DFT results

According to r²SCAN+rVV10, polar orthorhombic (Pca21) HfO2 with Ba on 3.12% of the cation sites and Mo on 3.12% of the cation sites (stress-free, one quasi-random Hf30BaMoO64 cell) (remark: not checked against measurements) has an a-axis lattice constant of 5.256 Å, a unit-cell edge b of 5.044 Å and a lattice constant c of 5.072 Å.
At the r2SCAN meta-GGA level, (Na, In)-codoped w-ZnO with Na on 16.7% and In on 16.7% of cation sites (stress-free, one quasi-random Zn32Na8In8O48 cell) (remark: not checked against measurements) shows an a-axis lattice constant of 3.356 Å and a lattice constant c of 5.289 Å.
According to DFT (PBEsol), layered hexagonal phase of GaN containing magnesium at 25% and tungsten at 8.33% of the cation sites, constrained to stay flat (stress-free, one quasi-random Ga32Mg12W4N48 cell) (remark: not checked against measurements) has an a-axis lattice constant of 3.408 Å and a lattice constant c of 4.572 Å.
At the DFT (PBEsol) level, perovskite SrTiO3 with 2 Bi for Sr and 2 Sc for Ti in 8 formula units (one quasi-random cell, stress-free, space group Cc, pseudocubic axes a ≤ b ≤ c) (remark: not checked against measurements) shows an a-axis lattice constant of 3.910 Å, a cell parameter along the b axis of 3.955 Å, a lattice parameter c of 3.955 Å, a V_cell/Z of 61.17 Å^3, a mean bridging-anion bond angle between neighbouring octahedra of 161.5 deg and a maximum lattice angle deviation from 90° of 0.3 deg.
At the r2SCAN meta-GGA level, layered hexagonal (held flat) AlN with Mg on 12.5% of the cation sites and Zr on 12.5% of the cation sites, with the dopants filling whole columns along c (stress-free, Al36Mg6Zr6N48 cell) (remark: not checked against measurements) shows an a-axis lattice constant of 3.371 Å and a lattice constant c of 4.324 Å.
According to DFT-LDA, anatase-type TiO2 with Ti-site co-doping by 1 Al and 1 V per 16 formula units (lowest arrangement found, stress-free, space group Pm, the ideal anatase cell's axes a ≤ b) (remark: not checked against measurements) has an a-axis lattice constant of 3.728 Å, a cell parameter along the b axis of 3.730 Å, a lattice parameter c of 9.425 Å, a V_cell/Z of 32.76 Å^3 and a maximum lattice angle deviation from 90° of 0.2 deg.
According to r2SCAN meta-GGA, Li+Si co-substituted rocksalt GaN (cation-site fractions: 2.08% Li, 4.17% Si) (stress-free, one quasi-random Ga45Si2LiN48 cell) (remark: not checked against measurements) has an a-axis lattice constant of 4.208 Å.
According to DFT (PBEsol), P-doped layered hexagonal Al0.67Sc0.33N, held flat, with P on 4.17% of anion sites (stress-free, one quasi-random Al32Sc16P2N46 cell) (remark: not checked against measurements) has an a-axis lattice constant of 3.482 Å and a lattice constant c of 4.273 Å.
At the DFT-LDA level, layered hexagonal (held flat) AlN with Ti on 2.08% of the cation sites and C on 2.08% of the anion sites (stress-free, one quasi-random Al47TiCN47 cell) (remark: not checked against measurements) shows an a-axis lattice constant of 3.282 Å and a lattice constant c of 4.112 Å.
At the r²SCAN+rVV10 level, ZB GaN containing 16.7% beryllium and 16.7% zirconium (cation basis) (stress-free, one quasi-random Ga32Be8Zr8N48 cell) (remark: not checked against measurements) shows an a-axis lattice constant of 4.491 Å.
At the DFT-LDA level, B1 MgO with 8 substitutional Cd on the Mg sublattice per 16-formula-unit supercell (one quasi-random cell, stress-free, space group P1, pseudocubic axes a ≤ b ≤ c) (remark: not checked against measurements) shows an a-axis lattice constant of 4.435 Å, a cell parameter along the b axis of 4.436 Å, a lattice parameter c of 4.437 Å, a V_cell/Z of 21.82 Å^3 and a maximum lattice angle deviation from 90° of 0.4 deg.
At the r²SCAN+rVV10 level, rutile TiO2 with 2 Al_Ti and 1 V_O per 8-f.u. cell (lowest arrangement found, (101) film clamped to the lattice of IrO2, space group P1, the ideal rutile cell's axes) (remark: not checked against measurements; the film keeps a shear from its dopants' order) shows an a-axis lattice constant of 4.589 Å, a cell parameter along the b axis of 4.474 Å and a lattice parameter c of 2.958 Å.
At the DFT (PBEsol) level, an anatase cell of 16 TiO2 units with neodymium replacing 1 of the titanium atoms and 1 H in the interstices (lowest arrangement found, stress-free, space group Pm, the ideal anatase cell's axes a ≤ b) (remark: not checked against measurements) shows an a-axis lattice constant of 3.774 Å, a cell parameter along the b axis of 3.790 Å, a lattice parameter c of 9.943 Å, a V_cell/Z of 35.55 Å^3 and a maximum lattice angle deviation from 90° of 0.6 deg.
According to DFT (PBEsol), layered hexagonal (held flat) GaN with In on 8.33% of the cation sites (clamped to the wurtzite phase's (0001) plane at -1% biaxial strain, one quasi-random Ga44In4N48 cell) (remark: not checked against measurements) has an a-axis lattice constant of 3.180 Å and a lattice constant c of 5.296 Å.
At the DFT (PBEsol) level, Be+Si co-substituted rocksalt AlN (cation-site fractions: 16.7% Be, 16.7% Si) (stress-free, one quasi-random Al32Be8Si8N48 cell) (remark: not checked against measurements) shows an a-axis lattice constant of 3.984 Å.
At the r²SCAN+rVV10 level, layered hexagonal phase of AlN containing strontium at 8.33% and tin at 8.33% of the cation sites, constrained to stay flat (stress-free, one quasi-random Al40Sr4Sn4N48 cell) (remark: not checked against measurements) shows an a-axis lattice constant of 3.395 Å and a lattice constant c of 4.367 Å.
At the DFT (PBEsol) level, vacancy-compensated Sc-doped rocksalt ZnO (Sc on 12.5% and vacancies on 6.25% of all cation sites) (stress-free, one quasi-random Zn39Sc6O48 cell) shows an a-axis lattice constant of 4.285 Å.
At the r2SCAN meta-GGA level, Mg+Si co-substituted rocksalt Al0.75Sc0.25N (cation-site fractions: 2.08% Mg, 2.08% Si) (stress-free, one quasi-random Al34Sc12SiMgN48 cell) (remark: not checked against measurements) shows an a-axis lattice constant of 4.177 Å.
According to r²SCAN+rVV10, rutile-type TiO2 with 1 substitutional B on the Ti sublattice and 1 interstitial H per 16-formula-unit cell (lowest arrangement found, stress-free, space group P1, the ideal rutile cell's axes a ≤ b) (remark: not checked against measurements; the rutile cell can't hold a distortion that may lower it) has an a-axis lattice constant of 4.580 Å, a cell parameter along the b axis of 4.628 Å, a lattice parameter c of 2.934 Å, a V_cell/Z of 31.09 Å^3 and a maximum lattice angle deviation from 90° of 0.2 deg.
According to r²SCAN+rVV10, rock salt Al0.75Sc0.25N with Mg on 8.33% of the cation sites and Si on 8.33% of the cation sites (stress-free, one quasi-random Al28Sc12Si4Mg4N48 cell) (remark: not checked against measurements) has an a-axis lattice constant of 4.178 Å.